Computed values

Cd2SbPO6 (space group Cmcm); PET-OMat-S (machine-learned potential); lowest optical phonon at the zone centre (negative if imaginary) -84.08 cm⁻¹
SrCrF6 (space group R-3m); PBEsol; density of states within about 0.2 eV of the Fermi level 0.856 states/eV per atom; spin polarisation near the Fermi level 100 %; shear modulus (Hill average) 20.50 GPa; Young's modulus (Hill average) 55.61 GPa; elastic constant C11 88.02 GPa; elastic constant C12 59.13 GPa
AgAlSiTe4 (space group I-4); r²SCAN; mean electron mass 0.49 m_e
C2N4O4Se3 (space group C2/c), on the lattice of C2N4O4S3; HSE06+D3(BJ); mean electron mass 1.82 m_e
Li2InGa4 (space group C2/m); PBEsol; energy of formation -0.1 eV/atom
Sb4Ta2O11 (space group P-1), (001) plane strained biaxially by +3%; PBEsol; mean electron mass 0.95 m_e
PuIn3 (space group P4/mmm); PBEsol (remark: not the ground state); density 10.18 g/cm³; mean distance to the nearest neighbour 3.234 Å; lattice constant a 4.574 Å; lattice constant c 4.589 Å; mean distance from the In site to its 12 nearest neighbours 3.238 Å; vs experiment: PuIn3 (partially ordered AuCu3 type, Pm-3m): density = 9.9 g/cm³ (X-ray)
krypton (space group Fm-3m), at 1.5 gigapascals; r2SCAN+D3(BJ); volume 37 Å³/atom
C6H16ClN (space group P31c), at 1.5 gigapascals; rVV10; theoretical smallest direct gap 6.049 eV
Fe5Ni6Si (space group C2/m); PBEsol; lowest optical phonon at the zone centre (negative if imaginary) 117.4 cm⁻¹
CoNiAgCu (space group Pmm2); PBEsol; longest distance from Cu to its first shell of neighbours 2.591 Å
YbPt (space group Pm-3m), (111) plane strained biaxially by +2.4%; r²SCAN (remark: doubtful: the average over energy may be far from the value at the Fermi level itself, and can even change the other way); density of states within about 0.2 eV of the Fermi level 9.858 states/eV per atom
hexagonal Ge2Bi2Te5, (0001) plane strained biaxially by -2.4%; PBE0@PBE; theoretical band gap 1.3 eV
BaPdSn3 (space group I4mm); r²SCAN; energy of formation -0.7 eV/atom
Ni4Pt4Cu (space group I4/mmm), (110) plane strained biaxially by +1.5%; PBEsol+DMFT; largest lasting moment of a d shell in the paramagnet 0.381 μB; largest instantaneous moment of a d shell 1.049 μB; mass enhancement of the quasiparticles 1.819
SrLaCuS3 (space group Cmcm), +0.8% axial strain in the [010] direction; r²SCAN; lattice constant a 4.047 Å; lattice constant b 13.07 Å; lattice constant c 10.83 Å; density 4.478 g/cm³; mean distance to the nearest neighbour 2.554 Å; shortest distance from La to its first shell of neighbours 2.868 Å